Computed values

We ran DFT (PBEsol) on the niobium palladium germanide NbPdGe in I4mm (remark: without LO-TO splitting) and found that its ω_max(Γ) is 231 1/cm.

When Y2MnRe3Al4C2 in Fmmm is calculated with DFT (PBEsol), the formation energy from the elements is -0.29 eV/atom.

Experimentally, unstrained Au3Cu (ordered L1_2, Pm-3m) has a band gap of 0 eV (metallic, no gap). When L12 Au3Cu (+2% (110) biaxial strain) is calculated with WC, the calculated band gap Eg is 0.00 eV.

We ran SG4 on GaAl3P2Bi2 in R3m (-0.75% biaxial strain in the (0001) plane) (remark: without LO-TO splitting) and found that its ω_max(Γ) is 418 1/cm.